With PBEsol+DMFT, we obtain for Ti3Ag3Au (space group No. 63) (Cmcm site ordering, fraction of unlike pairs = 56%) a calculated Eg of 0.00 eV.
With r²SCAN, we obtain for CsRbReO4 (space group I-4) a G_VRH of 1.78 GPa, a Hill-averaged Young's modulus of 5.14 GPa, an elastic tensor component C11 of 27.80 GPa, an elastic tensor component C12 of 15.02 GPa, an elastic tensor component C13 of 12.03 GPa and an elastic tensor component C33 of 14.49 GPa.
With GGA-PBEsol, we obtain for CdZrF6 (space group Cmme) a V/N of 12.5 Å³/atom.
With PET-OMAD-S (machine-learned potential), we obtain for Ti3TaAl2C2 (space group P3m1) (+1.5% biaxial strain in the (10-10) plane, other dimensions held) a strain energy of 6.818 meV/atom and an average in-plane stress (tensile positive) of 5.002 GPa.
Calculations on TiS3 (space group No. 11) (+5.4% [100]/[010] shear strain) with LDA yield a strain energy of 4.696 meV/atom and a τ_shear of 1.684 GPa.
With GGA-PBEsol, we obtain for Ba3La6Fe2Co (space group No. 162) a formation energy of 0.08 eV atom⁻¹.
With GFN1-xTB (tight binding), we obtain for In2Al3P5 (space group No. 160) ((0001) biaxial strain, ε = +1%) a V/N of 23.7 Å³/atom.
With PBEsol+DMFT, we obtain for V5WFe4 (space group No. 123) a largest persistent d-electron local moment in the paramagnet of 0.684 μ_B, a maximum instantaneous local moment of a d shell of 1.882 μ_B and a quasiparticle mass renormalization of 1.692.
Calculations on Mg3Pd4Hg2 (space group No. 164) with HSE12s+SOC yield a calculated Eg of 0.00 eV.
Experiment gives MnNi2Ga (Fm-3m) a saturation moment per atom of 1 μB (bulk samples). Calculations on MnNi2Ga (space group P4/mmm) with HSE06 yield a net magnetization of 1.22 μB per atom.
As measured, WSi2 (I4/mmm) has a density of 9.8 g/cm³. Calculations on WSi2 (space group Cmcm) with r²SCAN yield a mass density of 9.726 g/cm³, an average nearest-neighbor distance ⟨dNN⟩ of 2.586 angstrom, a lattice constant a of 3.209 angstrom, a unit-cell parameter b of 12.28 angstrom, a cell length c of 4.160 angstrom and a mean distance between the tungsten site and the 10 closest atoms of 2.630 angstrom.
Calculations on LaTaN2O (space group No. 69) (initialized in the C2/m phase) with HSEsol (remark: doubtful: it includes the strain energy of another functional's geometry) yield a relative energy E_rel (reference: Fmmm structure) of 0.030 meV/atom.
Calculations on HfCr3C2N2 (space group No. 12) with PET-OMat-S (machine-learned potential) yield a lowest zone-center optical phonon frequency (negative if imaginary) of 119.2 1/cm.
With r2SCAN+D4, we obtain for C8O4S2 (space group No. 58) (remark: without LO-TO splitting) a maximum zone-center phonon frequency (no LO-TO splitting) of 1862 1/cm.
Calculations on Al5PAs3Sb (space group No. 21) (C2 site ordering, fraction of unlike pairs = 40%) with GGA-PBEsol yield a V/N of 23.5 Å³/atom.
Calculations on TlGaSSe (space group No. 156) with r2SCAN+D3(BJ) yield an elastic tensor component C13 of 14.03 GPa, an elastic tensor component C33 of 24.69 GPa, an elastic tensor component C44 of 11.00 GPa and a VRH Poisson's ratio of 0.252.
With r²SCAN, we obtain for HfAlNbN3 (space group No. 164) (P-3m1 site ordering, fraction of unlike pairs = 33%) a formation energy of -1.37 eV atom⁻¹.
Calculations on Sr5PbSe6 (space group No. 162) with PET-MAD-S 1.6 (machine-learned potential) yield a formation energy of -2.03 eV atom⁻¹.
Calculations on Mo2VReTe8 (space group Imm2) (-1% biaxial strain in the (010) plane) with r2SCAN+rVV10 yield a maximum distance from Re to its first-shell neighbors of 2.687 angstrom and a perpendicular strain ε⊥ along the (010) normal of 0.553 %.
Calculations on BaTa2Sb2O11 (space group No. 8) with ωB97X yield a calculated Eg^dir of 9.364 eV.
With LDA, we obtain for Cu2Ga4S6IBr (space group No. 1) (at p = 6 GPa) a calculated Eg of 1.21 eV.
With r2SCAN+D3(BJ), we obtain for Mg2CdI6 (space group No. 12) a V/N of 35.1 Å³/atom.
Calculations on C2H6Zn (space group No. 14) with r2SCAN+D3(BJ) yield an average electron effective mass of 0.83 m0.
With GGA-PBEsol, we obtain for Ca2Mg5Si3 (space group No. 99) a V/N of 22.3 Å³/atom.